Calculated properties

We ran PBE0-D3(BJ)/SMD//B3LYP-D4 on the aqueous cleavage of the Ge-O bond of Ge(OH)3-OSiH3 (a cluster model of SiGe's oxide) by water (no further explicit waters, etchant at 1 mol/L, an alternative to the lowest path found, associative path) (remark: this method missed its lab check) and found that its activation free energy at 25 °C (largest rise from the reactants or any earlier minimum) is 103.0 kJ mol⁻¹. We ran ωB97M-V/SMD//B3LYP-D4 on the aqueous oxidation of the Ge-S bond of GeH2(OH)-SGeH3 (a cluster model of GeS2) by H2O2 (3 further explicit waters, etchant at 1 mol/L, a second alternative to the lowest path found, multistep oxidation) (remark: this method missed its lab check; rough, as a constrained structure stands in for a saddle; probably too high, as this functional overestimates saddles with a long O-O bond) and found that its activation free energy at 25 °C (largest rise from the reactants or any earlier minimum) is 161.7 kJ mol⁻¹. When the GeH₂(GeH₃)-GeH₃ + Br₂ reaction in water (Ge–Ge bond oxidation, Ge cluster model) (concerted oxidation with 3 additional explicit waters, etchant concentration 1 mol L⁻¹) is calculated with ωB97M-V/C-PCM//B3LYP-D4 (remark: this method missed its lab check; ωB97M-V's barriers for Ge and SiGe are far above those from measured etch rates), the activation free energy at 25 °C (largest rise from the reactants or any earlier minimum) is 130.5 kJ mol⁻¹ and the log10 of the Eyring rate constant per bond (s⁻¹) at 25 °C and 1 M etchant is -10.1. We ran PBE0-D3(BJ)/SMD//B3LYP-D4 on the aqueous oxidation of the Si-Si bond of SiH2(OH)-SiH3 (a cluster model of silicon) by ClO⁻ (3 further explicit waters, etchant at 1 mol/L, one-step oxidation) (remark: this method missed its lab check; only the oxidant's O transfer was searched, and its Cl transfer may be much faster) and found that its activation free energy at 25 °C (largest rise from the reactants or any earlier minimum) is 41.3 kJ mol⁻¹ and its log10 of the Eyring rate constant per bond (s⁻¹) at 25 °C and 1 M etchant is 5.6. When aqueous-phase Si–O bond scission by H₃PO₄ + H₃O⁺ in the SiO₂ model cluster Si(OSiH₃)(OH)₂-OSiH₃ (reactants plus 3 explicit H2O, preformed etchant complex conc. 1 M, associative mechanism) is calculated with r²SCAN-D4/SMD//B3LYP-D4 (remark: this method missed its lab check), the activation free energy at 25 °C (largest rise from the reactants or any earlier minimum) is 73.9 kJ mol⁻¹ and the log10 of the per-bond transition state theory rate in s⁻¹ at 25 °C with 1 M preformed etchant complex is -0.2. We ran LC-ωPBE-D3(BJ)/SMD//B3LYP-D4 on the aqueous cleavage of the Ga-O bond of Ga(OH)2(H2O)-OGa(OH)2(H2O) (a cluster model of Ga2O3) by HO2⁻ (keeping its O-O bond) (3 further explicit waters, etchant at 1 mol/L, a path on which the metal first binds the new group) (remark: this method missed its lab check; the metal has fewer neighbors than in many solids, so may react far more easily than its film; the metal may hold too few waters; ωB97M-V's barriers on metals are below measured ones; forms with a further bridge, which can be much lower, were left out) and found that its activation free energy at 25 °C (largest rise from the reactants or any earlier minimum) is 40.5 kJ mol⁻¹ and its log10 of the Eyring rate constant per bond (s⁻¹) at 25 °C and 1 M etchant is 5.7. We ran ωB97M-V/C-PCM//B3LYP-D4 on the Si–O bond-breaking reaction with two HF in aqueous etching of SiO₂, modeled by the Si(OSiH₃)₂(OH)-OH cluster (reactants plus 3 explicit H2O, preformed etchant complex conc. 1 M, associative mechanism) (remark: this method missed its lab check) and found that its activation free energy at 25 °C (largest rise from the reactants or any earlier minimum) is 69.9 kJ mol⁻¹ and its log10 of the per-bond transition state theory rate in s⁻¹ at 25 °C with 1 M preformed etchant complex is 0.5. When the aqueous cleavage of the Ge-Ge bond of GeH-Ge at a corner of a ten-atom cage cut from germanium and capped with H, as on a (111) face (a cluster model of germanium) by F⁻ (microsolvated by 3 additional H2O, c(etchant) = 1 mol/L, direct path without an adduct) is calculated with r²SCAN-D4/SMD//B3LYP-D4 (remark: this method missed its lab check; ωB97M-V's barriers for Ge and SiGe are far above those from measured etch rates), the activation free energy at 25 °C (largest rise from the reactants or any earlier minimum) is 148.1 kJ mol⁻¹ and the log10 of the Eyring rate constant per bond (s⁻¹) at 25 °C and 1 M etchant is -13.2.